[DFT (r2SCAN)] alpha-GaGeTe, V_Te[0]: change in total cell magnetization due to one vacancy = 0.00 Bohr magnetons
[DFT (r2SCAN)] Hf2SiC (P63/mmc), V_Si[0]: change in total cell magnetization due to one vacancy = 0.00 Bohr magnetons
[DFT (r2SCAN)] magnesium mercury oxide (Mg3HgO4) (Pm-3m), V_O[0]: change in total cell magnetization due to one vacancy = 0.00 Bohr magnetons
[r2SCAN+rVV10] barium neodymium selenide (BaNd4Se6) (Cmcm), V_Se[0] (remark: 4f moments left out): change in total cell magnetization due to one vacancy = 0.00 Bohr magnetons
[DFT (r2SCAN)] intermetallic V6IrAl (Pm-3), Vac_V[0]: change in total cell magnetization due to one vacancy = 1.07 Bohr magnetons
[r2SCAN+U] zinc manganese tin oxide (ZnMnSnO4) (P4122), V_Mn[0]: change in total cell magnetization due to one vacancy = 3 Bohr magnetons
[r2SCAN+rVV10] MgMnTe2 (P-4m2), neutral Mn vacancy: change in total cell magnetization due to one vacancy = 3 Bohr magnetons
[r2SCAN+rVV10] AlSiTe (R-3m), neutral Te vacancy: change in total cell magnetization due to one vacancy = 0.00 Bohr magnetons